crystal  theory  remark  result
single Mo adatom on Zr-substituted Cu(100) (Zr in 1/4 of the top layer)  r2SCAN+rVV10  the adatom is metastable, as it's lower once it enters or rearranges the surface; functionals disagree on its spin; the added element's arrangement is assumed  distance to the nearest Zr atom (at its lowest site) 2.29 Å; height above the clean surface's outermost atom (at its lowest site) 1.22 Å; Bader charge (at its lowest site) -0.11 e; magnitude of its Hirshfeld spin moment (at its lowest site) 1.05 μB
single Rh adatom on the Rh_0.75Zr_0.25 surface alloy on Rh(111) (alloyed in the top layer only)  DFT-PBEsol  the added element's arrangement is assumed  distance to the nearest Zr atom (at the easiest hop's saddle) 2.38 Å; height above the clean surface's outermost atom (at the easiest hop's saddle) 1.80 Å; Bader charge (at the easiest hop's saddle) -0.32 e; magnitude of its Hirshfeld spin moment (at the easiest hop's saddle) 0.00 μB